Calculated properties

* GeHgSe (Pmn2₁, No. 31): PET-OMat-S (machine-learned potential) (remark: doubtful: it relaxed to a cell whose proportions differ from the given one's by over 8%) volume per atom 29.1 Å^3/atom
* Sn2Pt2S3Se5 (P3m1): optB86b-vdW density of electronic states g(E) within roughly 0.4 eV on either side of the Fermi level 0.174 states/eV per atom